Formula & System & Theory & Remark & Result \\
\hline
disordered RuO2 layer on Ru(0001), with 3.8 OH per nm² (a model of ruthenium's native oxide) versus amorphous SiO2 with 4.1 OH per nm² & initial uptake of RuO4 with no inhibitor, partial pressure of the precursor: 10 Pa & transition-state theory on r2SCAN+rVV10 (no better than guessing on published processes) & this method missed its lab check on sticking probabilities; first steps on ideal surfaces, not a film's selectivity; one patch of a glass that a learned potential made; the limits are for a further step that takes 1 s or no time; the slab has a lower form; this approach missed its lab check on selectivity; uptake on oxidised Ru may be too high & lower limit of log10 of the uptake rate on oxidised Ru over that on SiO2 (150 °C) 11.3; lower limit of log10 of the uptake rate on oxidised Ru over that on SiO2 (250 °C) 10.0; lower limit of log10 of the uptake rate on oxidised Ru over that on SiO2 (350 °C) 9.1; upper limit of log10 of the uptake rate on oxidised Ru over that on SiO2 (150 °C) 23.4; upper limit of log10 of the uptake rate on oxidised Ru over that on SiO2 (250 °C) 22.0; upper limit of log10 of the uptake rate on oxidised Ru over that on SiO2 (350 °C) 21.1 \\
gaseous MnF3 & - & ωB97M-V//PBE0-D3(BJ) & - & ground-state spin multiplicity 5 \\
clean Si(001)-2×1 & band of the antisymmetric deformation of CH3 bonded to Si (2 modes per cell) at the reacting site after the step SiH3CH3(g) → SiH2CH3* + H* (at the two atoms of one dimer (bare Si and bare Ge)), 2.4 nm² cell & DFT (PBEsol) & not checked against measurements; the product may have lower forms & infrared intensity (per cell, field normal to the surface) 7.2 km/mol \\
hydroxylated cubic bixbyite In2O3(111) with 3.4 bridging OH groups per nm² & reaction O-InMe2* + H2O → O-InMe(OH)* + CH4 (co-reactant's ligand exchange; following O-H* + InMe3 → O-InMe2* + CH4; the grafted In is bonded to one O and one OH of the surface), 1.78 nm² surface cell & transition-state theory on rev-vdW-DF2//r2SCAN+rVV10 & r2SCAN+rVV10 missed its lab check on barriers; a higher saddle may lie on the way; the barrier may be largely the molecule's release from another site & log10 of the rate of crossing the barrier in s⁻¹ (from the gas at 1 Torr, per free site, 200 °C) -2.4; log10 of the rate of crossing the barrier in s⁻¹ (from the gas at 1 Torr, per free site, 300 °C) -1.5; log10 of the rate of crossing the barrier in s⁻¹ (from the gas at 1 Torr, per free site, 400 °C) -0.9; log10 of the rate constant of crossing the barrier in s⁻¹ (from the adsorbed state, 100 °C) -4.3; log10 of the rate constant of crossing the barrier in s⁻¹ (from the adsorbed state, 200 °C) -0.5; log10 of the rate constant of crossing the barrier in s⁻¹ (from the adsorbed state, 300 °C) 1.9 \\